{"formula": "rhombohedral Ba2Hf7O16", "sg": "R-3", "xc": "HSE06", "formation energy from the elements [eV/atom]": -3.53}
{"formula": "hexagonal Sc2MnOs3", "sg": "P6_3/mmc", "xc": "r2SCAN", "formation energy from the elements [eV/atom]": -0.43}
{"formula": "rhombohedral CrSi15N32", "sg": "R-3", "xc": "r2SCAN", "formation energy from the elements [eV/atom]": -0.57}
{"formula": "orthorhombic Sc2HfN", "sg": "Immm", "xc": "r2SCAN", "formation energy from the elements [eV/atom]": -1.00}
{"formula": "orthorhombic YbMnO3", "xc": "r2SCAN", "formation energy from the elements [eV/atom]": -2.84}
{"formula": "monoclinic Pb7Ni8ZrI8O48", "sg": "C2", "xc": "HSE06", "formation energy from the elements [eV/atom]": -0.80}
{"formula": "AgCuCdGeSe4", "sg": "I-4", "xc": "r2SCAN", "formation energy from the elements [eV/atom]": -0.39}
{"formula": "rhombohedral LaB2C", "sg": "R-3m", "case": "non-spin-polarized", "xc": "r2SCAN", "formation energy from the elements [eV/atom]": -0.52}
{"formula": "triclinic Zr21Nb7C28O", "sg": "P1", "case": "non-spin-polarized", "xc": "r2SCAN", "formation energy from the elements [eV/atom]": -0.93}
{"formula": "GeSi2Se6", "sg": "C2/c", "xc": "r2SCAN+rVV10", "formation energy from the elements [eV/atom]": -0.38}
{"formula": "monoclinic Zn16Si7CO40", "sg": "Cm", "xc": "r2SCAN", "formation energy from the elements [eV/atom]": -1.78}
{"formula": "tetragonal Ta5Te2", "sg": "I4/mmm", "xc": "rev-vdW-DF2", "formation energy from the elements [eV/atom]": -0.17}